DFT (r2SCAN) run on BaPb₄TeS₄ (space group Imm2, #44) finished: calculated energy band gap = 0.95 eV